Simulation summary

## ordered W0.75Mo0.25S2 (Imm2, #44), +1.5% shear strain between [100] and [010]
GFN1-xTB (tight binding) results
remark: doubtful
average electron effective mass: 0.88 m_e

## PbSe, sheet, -1% uniaxial strain in its plane, at right angles to a shortest lattice vector
rVV10 results
average electron effective mass: 0.12 m_e

## cubic BaTiO3 (Pm-3m)
optB86b-vdW results
average electron effective mass: 0.57 m_e
experiment: BaTiO3 (P4mm): electron mass = 6.5 m_e

## ordered Mg0.75Zn0.25S0.5Se0.5 (I4/mmm, #139), +0.75% uniaxial strain along [100]
r2SCAN results
average electron effective mass: 0.27 m_e

## MgCdHgS3 (P3m1, #156)
LDA results
average electron effective mass: 0.10 m_e

## Ba3AsPO8 (R3m, #160)
GLLB-SC results
average electron effective mass: 0.59 m_e

## Ta3NbO10 (Amm2), -2.4% biaxial strain in the (001) plane
PBEsol results
average electron effective mass: 1.07 m_e

## ScTaO4 (P-4m2, #115), at 2.5 GPa
PBE results
remark: doubtful
average electron effective mass: 0.66 m_e

## PbSrHf2O6 (P-6m2), on the lattice of PbSrPt2O6
LAK results
average electron effective mass: 1.28 m_e

## Ga4N3F3 (C2, #5)
PBE results
average electron effective mass: 0.18 m_e

## ordered Sc0.5Al0.5N (R-3m, #166), -1% biaxial strain in the (10-10) plane
PBEsol results
remark: doubtful
average electron effective mass: 0.35 m_e

## ordered In0.2Ga0.4Al0.4P (Cm, #8), on the lattice of InGa2Al2As5
PBE results
average electron effective mass: 0.08 m_e

## ordered In0.4Al0.6As (R3m, #160), +3% biaxial strain in the (0001) plane, other dimensions held
PBE results
average electron effective mass: 0.05 m_e

## MoSeTe (P-6m2, #187)
PBE+D3(BJ) results
remark: doubtful
average electron effective mass: 0.47 m_e

## Y2HfSiO7 (Cm, #8), -0.5% uniaxial strain along [001]
PBE results
average electron effective mass: 0.50 m_e

## Si2CO6 (C2, #5)
LDA results
average electron effective mass: 0.54 m_e

## W3MoO12 (P4/mmm)
PBEsol results
remark: doubtful: the gap is so narrow that the bands may be inverted
average electron effective mass: 0.21 m_e

## ZnGa6SiN8 (P-42m, #111)
AM05 results
average electron effective mass: 0.19 m_e

## Ga2B3N3P2 (Cm, #8)
PBE results
average electron effective mass: 0.41 m_e

## ordered Sn0.5Ge0.5O2 (I41md, #109)
PBEsol results
average electron effective mass: 0.19 m_e

## Ba3Pb2O7 (I4/mmm, #139)
PBEsol results
average electron effective mass: 0.32 m_e

## CsMnI3 (P63/mmc)
r2SCAN results
remark: doubtful
average electron effective mass: 1.88 m_e

## ordered Ba0.5Ca0.5TiO3 (P4/mmm, #123), at 12 GPa
GLLB-SC results
average electron effective mass: 0.70 m_e

## SnGe3Si2N8 (Pm)
PBE+D3(BJ) results
average electron effective mass: 0.31 m_e